Computed values

CaCu2P2 [#139], element: P by r2SCAN, with a core hole -> mean P 2p3/2 core-level binding energy from core-hole calculations 129.20 eV, range of P 2p3/2 core-level binding energies across sites 0.00 eV
SrMnO2 [#13] by the RPA on formation and cohesion (on r2SCAN's orbitals) (remark: from α-Mn) -> E_f (RPA) -2.403 eV/atom
MgTi2(PO4)3 [#167] by hybrid DFT (HSE06) -> atomic volume 12.1 Å3/atom
BSe2 [P21/c] by G0W0 with the Bethe-Salpeter equation (from r2SCAN) (remark: estimated for the indirect exciton, with the direct one at 2.56 eV) -> calculated G0W0+BSE optical gap 2.49 eV
Cd2Zn2TeS3 [#5] by G0W0 with spin-orbit coupling -> calculated bandgap energy 2.30 eV
Pd3S8 [#2] by DFT (r2SCAN) -> bulk modulus B 54 GPa
GaAsSe3 [#36] by rev-vdW-DF2 -> ΔHf -0.28 eV/atom
(101)-oriented LaNiGe3 surface [#107], NM calculation by DFT (r2SCAN) -> surface energy per unit area 1.11 J/m2